{"formula": "amorphous In-Ga-Zn oxide (In:Ga:Zn = 2:1:3)", "case": "O atom (bonded to 3 In and 1 Ga; to 2 In and 1 Ga without the defect; 3.70 Å from the defect) at interstitial H (charge +1; as a hydroxyl; nearest metals Zn at 2.5 Å, In at 2.7 Å, In at 2.7 Å, In at 2.7 Å and Zn at 2.9 Å)", "xc": "r2SCAN meta-GGA", "remark": "not checked against measurements; a learned potential made the glass; includes a lasting rearrangement of the glass; without the cell's charged background, about 0.2 eV higher per unit of positive charge; with the core hole its sign may differ", "initial-state O 1s binding-energy shift (relative to its element's mean in the defect-free film) [eV]": 0.04, "initial-state O 1s binding-energy shift (relative to the same atom without the defect) [eV]": 0.65}
{"formula": "β-Si3N4(0001) with 6.0 OH/nm² and 6.0 NH/nm²", "case": "RuO4 adsorbed, simulation cell cross-section 1.50 nm²", "xc": "transition-state theory on HSE06-D3(BJ)//r2SCAN+rVV10", "remark": "not checked against measurements; the slab has a lower form", "Arrhenius activation energy of molecular desorption (250 °C) [eV]": 0.38, "log10 of the rate constant of molecular desorption in s⁻¹ (150 °C)": 10.8, "log10 of the rate constant of molecular desorption in s⁻¹ (250 °C)": 11.7, "log10 of the rate constant of molecular desorption in s⁻¹ (350 °C)": 12.2, "log10 of the rate constant of molecular desorption in s⁻¹ (450 °C)": 12.6}
{"formula": "gaseous Hdmamp", "case": "name: 1-dimethylamino-2-methyl-2-propanol", "xc": "binary-encounter-Bethe (BEB) theory on Hartree-Fock orbitals with an ωB97M-V threshold", "peak total electron-impact ionization cross section [Å²]": 19.3}
{"formula": "clean W(110)", "case": "reaction HfI4 → HfI3* + I* at a full inhibitor layer of butylphosphonic acid (bound by BuPO3H2 → PC4H10O3* + ½ H2; 5.4 per nm²), less one molecule per cell,, A = 1.48 nm², P = 10 Pa", "xc": "transition-state theory on rev-vdW-DF2//r2SCAN+rVV10", "remark": "not checked against measurements; from a constrained structure, not a true saddle; the inhibitors move aside, over an unknown barrier; the reference layer relaxed to a lower form; the top may be a constrained point on the way into the layer; with estimated vibrations", "Arrhenius activation energy of the reaction from the adsorbed state (250 °C) [eV]": 1.77, "log10 of the rate constant of the reaction from the adsorbed state in s⁻¹ (250 °C)": -5.0, "log10 of the reverse rate constant in s⁻¹ (250 °C)": 7.6, "log10 of the forward rate per site in s⁻¹, ignoring the reverse reaction (250 °C)": -14.4}